Computed values

| Formula | Symmetry | System | Theory | Remark | Result |
|---|---|---|---|---|---|
| SnSiO4 | Cmmm | +1.5% biaxial strain in the (001) plane, other dimensions held | PBE | - | E_strained − E_unstrained 5.969 meV/atom; ⟨σ∥⟩ (tension positive) 6.480 GPa |
| In3GaN4 | Cm | -2.4% biaxial strain in the (100) plane | SevenNet-l3i5+D3(BJ) (machine-learned potential) | - | E_strained − E_unstrained 14.75 meV/atom; ⟨σ∥⟩ (tension positive) -6.951 GPa |
| Mg6CdZnO8 (magnesium cadmium zinc oxide) | P4/mmm | uniaxial [001] strain of -2% | PBEsol | - | E_strained − E_unstrained 3.089 meV/atom; longitudinal stress in uniaxial tension (+) or compression (−) -4.905 GPa |
| 3R graphite (carbon) | - | (0001)-plane biaxial strain: +1.5% | vdW-DF-cx | - | E_strained − E_unstrained 14.37 meV/atom; ⟨σ∥⟩ (tension positive) 17.27 GPa |
| HfZrSe6 (hafnium zirconium selenide) | - | 2D slab, in-plane εxx = εyy = +2% | PET-OMAD-S (machine-learned potential) | - | E_strained − E_unstrained 5.900 meV/atom; mean in-plane stress (σxx + σyy)/2 (negative in compression) 1.849 N/m |
| NaLiNb2O6 (sodium lithium niobium oxide) | R3 | uniaxial [0001] strain of +1% | PET-OMAD-S+D3(BJ) (machine-learned potential) | - | E_strained − E_unstrained 0.628 meV/atom; longitudinal stress in uniaxial tension (+) or compression (−) 1.776 GPa |
| WMoTe4 (tungsten molybdenum telluride) | P-6m2 | uniaxial [1-100] strain of -1.6% | rVV10 | - | E_strained − E_unstrained 2.403 meV/atom; longitudinal stress in uniaxial tension (+) or compression (−) -1.817 GPa |
| 19H-carborundum | P3m1 | (0001)-plane biaxial strain: +3% | Tersoff (force field) | - | E_strained − E_unstrained 32.34 meV/atom; ⟨σ∥⟩ (tension positive) 15.77 GPa |
| W4Mo3 intermetallic | Fmm2 | uniaxial [010] strain of +1% | EAM (force field) | - | E_strained − E_unstrained 1.796 meV/atom; longitudinal stress in uniaxial tension (+) or compression (−) 3.646 GPa |
| antimony sulfide iodide | P2_1/m | [100] axis strained by -1.5%, remaining dimensions unchanged | PBE+D3(BJ) | - | E_strained − E_unstrained 0.892 meV/atom; longitudinal stress in uniaxial tension (+) or compression (−) -0.596 GPa |
| MoWS3Se | P3m1 | (0001)-plane biaxial strain: -1.6% | PBE+D3(BJ) | - | E_strained − E_unstrained 8.453 meV/atom; ⟨σ∥⟩ (tension positive) -4.695 GPa |
| GeSi5 | I-4m2 | (110)-plane biaxial strain: -1.5% | GFN1-xTB (tight binding) | - | E_strained − E_unstrained 4.152 meV/atom; ⟨σ∥⟩ (tension positive) -2.013 GPa |
| magnesium metasilicate | C2/m | (100)-plane biaxial strain: -3% | LDA | doubtful | E_strained − E_unstrained 21.73 meV/atom |
| GaAlAsP | Pm | -3% uniaxial strain along [010] | GFN1-xTB (tight binding) | - | E_strained − E_unstrained 6.235 meV/atom; longitudinal stress in uniaxial tension (+) or compression (−) -3.088 GPa |
| Cu2NiSn intermetallic | Cmcm | (001)-plane biaxial strain: +0.5% | PET-OMat-S (machine-learned potential) | - | E_strained − E_unstrained 0.359 meV/atom; ⟨σ∥⟩ (tension positive) 0.816 GPa |
| AlGa2PAs2 | Imm2 | uniaxial [001] strain of +1.2% | GFN1-xTB (tight binding) | - | E_strained − E_unstrained 0.646 meV/atom; longitudinal stress in uniaxial tension (+) or compression (−) 0.745 GPa |
| cristobalite-type boron arsenate | - | (110)-plane biaxial strain: +3% | PBEsol | - | E_strained − E_unstrained 7.007 meV/atom; ⟨σ∥⟩ (tension positive) 3.508 GPa |
| tetragonal BaTiO3 | P4mm | -1% biaxial strain in the (100) plane | MACE-MPA-0 (machine-learned potential) | - | E_strained − E_unstrained 1.567 meV/atom; ⟨σ∥⟩ (tension positive) -1.937 GPa |
| Ga2CS | R3m | [0001] axis strained by +2%, remaining dimensions unchanged | PBEsol | doubtful | E_strained − E_unstrained 2.484 meV/atom |
| In2PAs | P-4m2 | (001)-plane biaxial strain: -1.2% | GFN1-xTB (tight binding) | - | E_strained − E_unstrained 1.581 meV/atom; ⟨σ∥⟩ (tension positive) -0.759 GPa |
| SnF2 | P41212 | -0.8% uniaxial strain along [100] | PET-OMat-S (machine-learned potential) | - | E_strained − E_unstrained 0.026 meV/atom; longitudinal stress in uniaxial tension (+) or compression (−) -0.065 GPa |
| Ca2AgSn intermetallic | Amm2 | (100)-plane biaxial strain: +2.4% | revPBE | - | E_strained − E_unstrained 6.158 meV/atom; ⟨σ∥⟩ (tension positive) 1.417 GPa |
| sodium bismuth disulfide | R-3m | [11-20] axis strained by +3%, remaining dimensions unchanged | PET-MAD-S 1.6 (machine-learned potential) | - | E_strained − E_unstrained 5.758 meV/atom; longitudinal stress in uniaxial tension (+) or compression (−) 2.509 GPa |
| gallium(III) arsenide | - | uniaxial [110] strain of +2% | GFN1-xTB (tight binding) | - | E_strained − E_unstrained 2.189 meV/atom; longitudinal stress in uniaxial tension (+) or compression (−) 1.446 GPa |
| silicon dioxide | C2/c | uniaxial [001] strain of +1.6% | non-SCC DFTB (tight binding) | - | E_strained − E_unstrained 0.419 meV/atom; longitudinal stress in uniaxial tension (+) or compression (−) 0.609 GPa |
| GaInPAs | P3m1 | under +1.8% shear between [1-100] and [11-20] | PET-OMAD-S (machine-learned potential) | - | E_strained − E_unstrained 0.704 meV/atom; shear stress σs 0.515 GPa |
| MnP-type NiSi | Pnma | -0.8% biaxial strain in the (010) plane | PBEsol | doubtful | E_strained − E_unstrained 0.831 meV/atom |
| Pb3ZrTi2O9 (lead zirconium titanium oxide) | P4mm | (001)-plane biaxial strain: -1.5% | SevenNet-l3i5 (machine-learned potential) | doubtful: it relaxed to a cell whose proportions differ from the given one's by over 8% | E_strained − E_unstrained 2.377 meV/atom; ⟨σ∥⟩ (tension positive) -1.822 GPa |
| Fe3Co3Pd2Ni4 intermetallic | Cm | uniaxial [100] strain of +1.2% | SevenNet-l3i5 (machine-learned potential) | - | E_strained − E_unstrained 1.023 meV/atom; longitudinal stress in uniaxial tension (+) or compression (−) 2.320 GPa |
| WMoS4 (tungsten molybdenum sulfide) | P-6m2 | (0001)-plane biaxial strain: -3% | PET-OMat-S+D3(BJ) (machine-learned potential) | - | E_strained − E_unstrained 27.81 meV/atom; ⟨σ∥⟩ (tension positive) -8.639 GPa |
| InZnSiN3 | Cc | +2.4% biaxial strain in the (001) plane | PBEsol | - | E_strained − E_unstrained 14.10 meV/atom; ⟨σ∥⟩ (tension positive) 7.809 GPa |
| La2SrP2Cl2 | Cc | +1% (001) biaxial strain, out-of-plane dimension fixed | PBEsol | - | E_strained − E_unstrained 1.232 meV/atom; ⟨σ∥⟩ (tension positive) 0.865 GPa |